Simulation summary

MACE-MPA-0 (machine-learned potential) gives As in Pm-3m, no. 221 a Hill shear modulus of 43.53 GPa, a modulus of elasticity (Hill average) of 111.3 GPa, a c11 of 217.2 GPa, a c12 of 17.38 GPa and a c44 of 23.03 GPa. When As (R-3m) is measured, the Young's modulus is 39 GPa.